Simulation summary

CaScMg$_{2}$ (space group No. 123) was studied in r2SCAN meta-GGA, where its CIELAB lightness L* equals 78, its CIE 1976 a* coordinate equals -3, its yellowness (b*) equals -1 and its colour coordinate C* (CIELAB) equals 3.

Within r2SCAN meta-GGA, TlAgO$_{2}$ (space group No. 166) is found to have a CIELAB lightness L* of 54, a CIE 1976 a* coordinate of 0.00, a yellowness (b*) of 1 and a colour coordinate C* (CIELAB) of 1.

V$_{2}$CTe$_{2}$ (space group No. 164) was studied in r2SCAN+rVV10, where its CIELAB lightness L* equals 72, its CIE 1976 a* coordinate equals 11, its yellowness (b*) equals -4 and its colour coordinate C* (CIELAB) equals 12.

AlBC (space group P-6m2) was studied in r2SCAN meta-GGA, where its CIELAB lightness L* equals 78, its CIE 1976 a* coordinate equals 1, its yellowness (b*) equals -5 and its colour coordinate C* (CIELAB) equals 5.

Within r2SCAN meta-GGA, Th$_{7}$Pb (space group No. 225) is found to have a CIELAB lightness L* of 89, a CIE 1976 a* coordinate of 0.00, a yellowness (b*) of 1 and a colour coordinate C* (CIELAB) of 1.

Sr$_{2}$PtAl (space group No. 38) was studied in r2SCAN meta-GGA, where its CIELAB lightness L* equals 76, its CIE 1976 a* coordinate equals 1, its yellowness (b*) equals 2 and its colour coordinate C* (CIELAB) equals 2.

Within r2SCAN meta-GGA, SmAgAs2 (space group Pnma) is found to have a CIELAB lightness L* of 75, a CIE 1976 a* coordinate of -1, a yellowness (b*) of 0.00 and a colour coordinate C* (CIELAB) of 1.

RbHg$_{2}$ (space group No. 74) was studied in r2SCAN meta-GGA, where its CIELAB lightness L* equals 52, its CIE 1976 a* coordinate equals 5, its yellowness (b*) equals -21 and its colour coordinate C* (CIELAB) equals 22.

Within r2SCAN meta-GGA, Sc$_{2}$ZrNiCu$_{2}$Ga$_{3}$ (space group No. 38) is found to have a CIELAB lightness L* of 79, a CIE 1976 a* coordinate of -2, a yellowness (b*) of 7 and a colour coordinate C* (CIELAB) of 7.

Ba$_{2}$SrIn$_{2}$ (space group No. 12) was studied in r2SCAN meta-GGA, where its CIELAB lightness L* equals 75, its CIE 1976 a* coordinate equals 2, its yellowness (b*) equals 4 and its colour coordinate C* (CIELAB) equals 5.

LaZn$_{2}$As$_{2}$ (space group No. 164) was studied in r2SCAN meta-GGA, where its CIELAB lightness L* equals 70, its CIE 1976 a* coordinate equals 0.00, its yellowness (b*) equals -3 and its colour coordinate C* (CIELAB) equals 3.

Within r2SCAN meta-GGA, La3Ir2Cu2Ge4 (space group Immm) is found to have a CIELAB lightness L* of 73, a CIE 1976 a* coordinate of 0.00, a yellowness (b*) of 4 and a colour coordinate C* (CIELAB) of 4.

Within r2SCAN meta-GGA, V3W3Ge2 (space group R32) is found to have a CIELAB lightness L* of 81, a CIE 1976 a* coordinate of 0.00, a yellowness (b*) of 1 and a colour coordinate C* (CIELAB) of 1.

Sc$_{2}$Mg$_{2}$Ag$_{2}$CdTl (space group No. 115) was studied in r2SCAN meta-GGA, where its CIELAB lightness L* equals 69, its CIE 1976 a* coordinate equals 10, its yellowness (b*) equals -7 and its colour coordinate C* (CIELAB) equals 12.

quadruple perovskite PrCu3Mn4O12 was studied in r2SCAN+U, where its CIELAB lightness L* equals 54, its CIE 1976 a* coordinate equals 1, its yellowness (b*) equals -9 and its colour coordinate C* (CIELAB) equals 10.

TaNiIrPt (space group No. 119) was studied in r2SCAN meta-GGA, where its CIELAB lightness L* equals 76, its CIE 1976 a* coordinate equals 1, its yellowness (b*) equals -6 and its colour coordinate C* (CIELAB) equals 6.

Within r2SCAN meta-GGA, CaGa$_{3}$Al$_{4}$ (space group No. 123) is found to have a CIELAB lightness L* of 83, a CIE 1976 a* coordinate of 5, a yellowness (b*) of -7 and a colour coordinate C* (CIELAB) of 8.

Within r2SCAN meta-GGA, Zr$_{2}$Ir (space group No. 62) is found to have a CIELAB lightness L* of 75, a CIE 1976 a* coordinate of 1, a yellowness (b*) of 4 and a colour coordinate C* (CIELAB) of 4.

Within r2SCAN meta-GGA, ZrCrAl$_{6}$ (space group No. 123) is found to have a CIELAB lightness L* of 77, a CIE 1976 a* coordinate of 2, a yellowness (b*) of -4 and a colour coordinate C* (CIELAB) of 4.

Within r2SCAN meta-GGA, perovskite-type YRh$_{3}$B is found to have a CIELAB lightness L* of 80, a CIE 1976 a* coordinate of 1, a yellowness (b*) of -6 and a colour coordinate C* (CIELAB) of 6.

Within r2SCAN meta-GGA, VMn$_{6}$Ge (space group No. 123) is found to have a CIELAB lightness L* of 72, a CIE 1976 a* coordinate of 4, a yellowness (b*) of 1 and a colour coordinate C* (CIELAB) of 4.

LaRu4P3 (space group P4/mmm) was studied in r2SCAN meta-GGA, where its CIELAB lightness L* equals 73, its CIE 1976 a* coordinate equals -1, its yellowness (b*) equals -2 and its colour coordinate C* (CIELAB) equals 2.

Within r2SCAN meta-GGA, ZrRu$_{5}$Al$_{4}$ (space group No. 123) is found to have a CIELAB lightness L* of 69, a CIE 1976 a* coordinate of -2, a yellowness (b*) of -5 and a colour coordinate C* (CIELAB) of 5.

Within r2SCAN meta-GGA, Y2NiRu3 (space group R-3m) is found to have a CIELAB lightness L* of 86, a CIE 1976 a* coordinate of -1, a yellowness (b*) of 6 and a colour coordinate C* (CIELAB) of 6.